Simulation summary

1. HfZrO4 (Pc), complex formed by a La substitutional on Zr and a F substitutional on O (LaZr–FO), polar orthorhombic phase, Hf and Zr in alternate (001) planes, charge -1, spin 1/2, on the O site with 1 Hf and 2 Zr at a mean 2.11 Å, about C1 symmetry, nucleus: Zr with 7 O at 2.07 to 2.22 Å, 3.3 Å from the atom with the most spin: HSE (remark: this charge is never the stable one) net unpaired spin inside the atomic Voronoi polyhedron 0.093 electrons, local s-channel spin population (PAW-sphere projection) 0.007 electrons, d-orbital spin population in the atom's PAW sphere 0.067 electrons
2. 4H-SiC, complex formed by a F substitutional on C and an As substitutional on Si (FC–AsSi), 4H polytype, charge +1, spin 1/2, on the hexagonal site of Si and the quasi-cubic site of C, about C1 symmetry, nucleus: Si with 4 C at 1.88 to 1.89 Å, 2.94 Å from the atom with the most spin: PBEsol on HSE06 geometries net unpaired spin inside the atomic Voronoi polyhedron 0.027 electrons
3. monoclinic HfO2, complex formed by a Sn substitutional on Hf and a Si substitutional on Hf (SnHf–SiHf), charge +1, spin 1/2, about C1 symmetry, nucleus: Hf with 7 O at 2.02 to 2.31 Å, 2.14 Å from the atom with the most spin: HSE net unpaired spin inside the atomic Voronoi polyhedron -0.005 electrons, d-orbital spin population in the atom's PAW sphere -0.005 electrons
4. diamond cubic Si (Fd-3m), Ga on Si's site next to interstitial Ni, charge 0, spin 1/2, about Cs symmetry, nucleus: Si with 1 Ni at 2.33 Å, 3 Si at 2.34 to 2.37 Å and 1 Ga at 2.55 Å, 2.33 Å from the atom with the most spin, mean of 2 alike: r²SCAN on HSE06 geometries net unpaired spin inside the atomic Voronoi polyhedron 0.075 electrons